Computed values

At the r2SCAN+rVV10 level, amorphous As24Se68Te8 (remark: a learned potential made the glass) shows a Born effective charge averaged over As atoms of 1.79 e, a Born effective charge averaged over Se atoms of -0.77 e and a Born effective charge averaged over Te atoms of 1.00 e.
According to r2SCAN+rVV10, amorphous silicon calcium boron aluminum oxide (Si0.51Ca0.22B0.14Al0.13O1.645) (remark: a learned potential made the glass) has a Born effective charge averaged over Al atoms of 2.66 e, a Born effective charge averaged over B atoms of 2.14 e, a Born effective charge averaged over Ca atoms of 2.33 e, a Born effective charge averaged over O atoms of -1.67 e and a Born effective charge averaged over Si atoms of 3.14 e.
At the r2SCAN+rVV10 level, amorphous SiAlON (24.7 at.% Si, 17.2 at.% Al, 23.8 at.% O and 34.3 at.% N) (remark: a learned potential made the glass) shows a Born effective charge averaged over Al atoms of 2.78 e, a Born effective charge averaged over N atoms of -2.33 e, a Born effective charge averaged over O atoms of -1.96 e and a Born effective charge averaged over Si atoms of 3.18 e.
According to r2SCAN+rVV10, amorphous Se-Sb-Ge (18 at.% Sb and 15 at.% Ge, balance Se) (remark: a learned potential made the glass) has a Born effective charge averaged over Ge atoms of 2.52 e, a Born effective charge averaged over Sb atoms of 2.90 e and a Born effective charge averaged over Se atoms of -1.34 e.